Calculated properties

crystal & space group & theory & volumetric mass density [g/cm^3] & energy relative to competing phases [meV/atom] & E$_{coh}$ [eV per atom] & D(E$_{F}$) [per eV per atom] \\
\hline
cubic Co$_{4}$Fe$_{3}$As & #229 & r2SCAN & 8.51 & 80 & 4.61 & 0.40 \\